According to GGA-PBEsol, a bismuth manganite(001) slab (Pnma) (film thickness 5.4 Å) has a γ_surf of 0.60 J/m².
At the r²SCAN level, Ba6Sr5Mg (C2/m) shows an a-axis lattice constant of 12.99 angstrom, a b-axis length of 18.94 angstrom, a lattice parameter c of 6.526 angstrom, a density of 3.077 g/cm³, an average distance from each atom to its closest neighbor of 4.024 angstrom and an average distance between Mg and its 8 nearest neighbours of 3.878 angstrom.
At the GGA-PBEsol level, Li substituting for Al in chalcopyrite silver aluminium selenide (1/8 substitution) (remark: doubtful) shows a substitution energy of 1.52 eV.
According to SOGGA, Sc5TiIn6 (Immm) (remark: doubtful: it includes the strain energy of another functional's geometry) has a ΔEf of -0.44 eV/atom.
According to GGA-PBEsol, a sheet of WMo2S5Te (Cm) (3 layers) (remark: doubtful: the gap is so narrow that the bands may be crossed or inverted) has a calculated lowest direct bandgap of 0.299 eV.
At the r²SCAN level, the neutral In vacancy (site 6 of 6) in In3N2As (Cm) (36 atoms per supercell) shows a near-Fermi-level density of states (DOS, window half-width ≈ 0.4 eV) of 0.105 states/eV per atom.
At the GGA-PBEsol level, TiMoN2 (P6_3/mmc) shows a near-Fermi-level density of states (DOS, window half-width ≈ 0.4 eV) of 0.403 states/eV per atom.
According to r²SCAN, Na substituting for Ca in SrCaSi4 (I-4m2) (1/5 substitution) has a substitution energy of 1.72 eV.
According to HISS, a Cu2Si(10-10) slab (P-62m) (film thickness 9.9 Å) (remark: doubtful: it includes the strain energy of another functional's geometry) has a γ_surf of 1.18 J/m².
According to HSE, a (100)-oriented film of TiPdNiAu (thickness t ≈ 8 Å) has a WF of 4.36 eV.
At the r²SCAN level, a Sc4TiAs5(110) slab (I4/m) (film thickness 11.9 Å) shows an average distance from each atom to its closest neighbor of 2.615 angstrom, a film thickness measured between the outermost atomic centers of 10.97 angstrom and a shortest interatomic distance of 2.537 angstrom.
At the HSE level, a EuAl2Ge2(11-20) slab (P-3m1) (film thickness 4.2 Å) (remark: doubtful) shows a conduction band minimum below the vacuum level of 3.59 eV.
At the HSE level, RbK2Nb3O9 (P3m1) shows a ΔEf of -2.56 eV/atom.
At the r²SCAN level, a Ti2Ge(001) slab (I4/mmm) (film thickness 21.4 Å) shows an average distance from each atom to its closest neighbor of 2.613 angstrom, a film thickness measured between the outermost atomic centers of 18.92 angstrom and a shortest interatomic distance of 2.599 angstrom.
At the optB88-vdW level, As substituting for Sn (site 1 of 2) in CsRbMgSn (Amm2) (1/8 substitution) shows a calculated HOMO-LUMO gap of 0.000 eV.
At the r²SCAN level, Cs3PtO4 (I4/mmm) shows a ΔEf of -1.12 eV/atom.